Simulation summary

Formula & Symmetry & System & Theory & Remark & Result \\
\hline
silicon & Fd$\bar{3}$m & C_Si at the 60° perfect dislocation, Burgers vector 1/2⟨110⟩, line along ⟨110⟩, glide plane (111), core structure: glide set, with a 5/7 ring and its core atoms paired along the line, one defect per 15.4 Å of line & dielectric-dependent r2SCAN hybrid on r2SCAN geometries & the same calculation in r2SCAN missed its lab check & binding energy to the dislocation (positive if they attract, charge 0) 1.37 eV \\
gallium nitride & P6$_3$mc & Fe_Ga at an a-type edge threading dislocation, Burgers vector 1/3⟨11-20⟩, line along [0001], glide plane (1-100), core structure: 5/7 ring, one defect per 10.4 Å of line & r2SCAN & this method missed its lab check in Si & binding energy to the dislocation (positive if they attract, Fermi level 1.14 eV above the valence band) 1.05 eV; binding energy to the dislocation (positive if they attract, Fermi level 1.99 eV above the valence band) 1.03 eV \\